Calculated properties

Crystal; Symmetry; Functional; Electronic density of states at the Fermi level N(EF) [per eV per atom]
Y2Fe3Al9; C2/c; r2SCAN meta-GGA; 0.43